Mn3Cu4Ge2 (space group P-62m)
functional: HISS
magnetic moment per atom: 1.32 Bohr magnetons per atom

PbFe2HfO6 (space group Amm2)
functional: HSE06
remark: not the ground state
calculated widest band gap in the vicinity of the Fermi level: 2.320 eV
calculated occupied-unoccupied gap: 2.320 eV
largest local spin magnetic moment μ_spin: 3.960 Bohr magnetons